{"formula": "monoclinic ordered Hg0.5Zn0.5S0.75Se0.25", "sg": "Cm, no. 8", "case": "Bi-for-Se substitution (Bi_Se), 1 in 4", "xc": "BLYP", "remark": "doubtful", "net spin magnetic moment per cell [Bohr magnetons]": 0.180, "maximum spin magnetic moment on a single atom [Bohr magnetons]": 0.076}